We ran PBE on La4Co2Sn5 (C2/m) and found that its formation energy per atom is -0.62 eV per atom.